compound; symmetry; case; theory; remark; result
gaseous GeMe3(NiPr2); -; name: (diisopropylamino)trimethylgermane; G0W0@ωB97X-D3(BJ)//ωB97X-D3(BJ); not checked against measurements; "binding energy of occupied level 17 (counted from the highest, with levels of like energy grouped) 22.0 eV; binding energy of occupied level 18 (counted from the highest, with levels of like energy grouped) 22.6 eV; binding energy of occupied level 19 (counted from the highest, with levels of like energy grouped) 23.2 eV; binding energy of occupied level 20 (counted from the highest, with levels of like energy grouped) 24.7 eV; binding energy of occupied level 21 (counted from the highest, with levels of like energy grouped) 27.2 eV"
amorphous Ga-Zn-O with Ga:Zn = 1:5; -; "O atom (of a hydroxyl; neighbours Zn at 1.98 Å (which has 4 O), Zn at 2.07 Å (5 O), Zn at 2.40 Å (5 O); H at 0.977 Å; 0.98 Å from the defect) at interstitial H (charge +1; as a hydroxyl; nearest metals Zn at 2.4 Å, Zn at 2.5 Å, Zn at 2.6 Å, Zn at 2.8 Å and Zn at 2.8 Å)"; LAK with a full core hole on r²SCAN geometries; "such values missed their lab check; a learned potential made the glass"; "shift of the onset of the O K-edge absorption (relative to the same atom without the defect) 1.64 eV; shift of the centroid of the O K-edge absorption (relative to the same atom without the defect) 0.76 eV"
bare α-quartz SiO2(0001), closed by siloxane bridges; -; reaction ZrCl4 → ZrCl3* + Cl* (dissociative adsorption), 1.44 nm² cell; transition-state theory on HSE06-D3(BJ)//r²SCAN+rVV10 with a ωB97M-V cluster correction; "r2SCAN+rVV10 missed its lab check on barriers; may be largely strain"; "log10 of the rate constant of crossing the barrier in s⁻¹ (from the adsorbed state, 300 °C) -21.2; log10 of the rate constant of crossing the barrier in s⁻¹ (from the adsorbed state, 400 °C) -16.3"
WN; Pm-3m; Br trapped at a vacancy of N, Br next to 4 W and 8 N; PBEsol on rescaled r²SCAN geometries; "not checked against measurements; the lowest interstitial has a host atom off its site, which may take a high barrier to reach; in the undisturbed crystal it would dissolve less, bind to vacancies much more strongly and perhaps move faster; the small cell strains the interstitial, raising its energy; the small cell strains the trapped impurity, raising its energy"; "binding energy of interstitial Br to the vacancy (positive if they attract, without zero-point energy) 2.84 eV; binding energy of interstitial Br to the vacancy (positive if they attract, with zero-point energy from r2SCAN) 2.84 eV"
Cr at the Σ3 (112)[1-10] symmetric tilt grain boundary in fcc Rh; -; one solute atom per 0.71 nm²; r²SCAN; not checked against measurements; free-surface segregation energy from a substitutional site in bulk Rh (negative if bound) (solute at its most stable site on either fracture surface) -0.24 eV
Pca2₁ HfO2 with 3.12% Mg on cation sites, compensated by vacancies on 1.56% of O sites; -; (001) film with εxx = εyy = +2% in the film plane, one Hf31MgO63 SQS supercell, homogeneous reversal, former spacer layers carrying the polarization afterwards and former polar layers acting as spacers; LDA; "the same calculation in r2SCAN+rVV10 missed its lab check; real films switch at far lower fields"; "intrinsic coercive field from the path's steepest slope (forward) 39.1 MV/cm; intrinsic coercive field from the path's steepest slope (backward) 29.8 MV/cm"
bare (010) face of beta-Ga2O3; -; "N atom (in C4H12N2Si; bonded to 2 C and Si, and to Ga of the surface) of reacted SiH(NMe2)3 (split into C4H12N2Si (on Ga and O), H (on Ga) and C2H6N (on Ga)), 0.73 nm⁻² coverage"; PBEsol ΔSCF on r²SCAN+rVV10 geometries; "not checked against measurements; the surface is metastable, as it has a lower form; other products may be lower"; core-level N 1s binding-energy shift (relative to N bonded to 2 C and Si in gaseous SiH(NMe2)3) 1.82 eV
otherwise clean GaN(10-10) surface; -; "reaction N2H4(g) + C2H5* → N2H3* + C2H6(g) (exchange with a surface group; the molecule's H atom bonds to the surface group's C atom, and the rest of the molecule stays on the surface) at a surface Ga atom, N-H at a neighbouring site, 1.32 nm² periodic surface cell"; r²SCAN+rVV10; not checked against measurements; "adsorption energy before reaction (negative if bound) -2.17 eV; reaction energy (from the separated reactants to the separated products) -0.54 eV; reaction energy (from the separated reactants to the adsorbed products, before desorption) -0.96 eV; desorption energy of the gaseous product 0.42 eV"
Al3Ni2; P-3m1, No. 164; Cu on the Ni site; RPBE on r²SCAN geometries; not checked against measurements; solution energy (against bulk Cu and bulk Ni) 0.81 eV
isolated slab with 6 metal-atom layers built from bulk antipolar Pbca ZrO2 in the (001) orientation; -; indices based on a 10.1 × 5.3 × 5.1 Å unit cell, no adsorbates, 1 Sr_Zr + 1 V_O per 53 Å² cell, dopants at the slab center; one-shot HSE06 on r²SCAN+rVV10 orbitals and geometries; "not checked against measurements; the doped film is only metastable; the k-mesh can miss a band edge"; "ionisation energy (face with the higher vacuum level) 8.05 eV; ionisation energy (face with the lower vacuum level) 7.76 eV; electron affinity (face with the higher vacuum level) 2.99 eV; electron affinity (face with the lower vacuum level) 2.70 eV; calculated band gap (counting any surface states) 5.1 eV"
pristine (0001) facet of Ru; -; ordered monolayer of the carboxylic acid C7H5F9O2 (R-COOH → RCOO* + ½ H2, R = 1H,1H,2H,2H-perfluorohexyl), 2.27 molecules/nm², 1 per cell; optB88-vdW on rev-vdW-DF2 geometries; "this kind of calculation missed its lab check; such changes were mostly too negative; noisy by about 0.05 eV"; change in work function on coating -0.72 eV
4H-SiC(11-20) with 1.9 I per nm² adsorbed onto the initially bare surface; -; reaction HI(g) → I(surface) + 1/2 H2(g), 1.07 nm² supercell; HSE06//r²SCAN+rVV10; r2SCAN+rVV10 missed its lab check on metals; mean reaction energy (from zero up to this coverage) -1.21 eV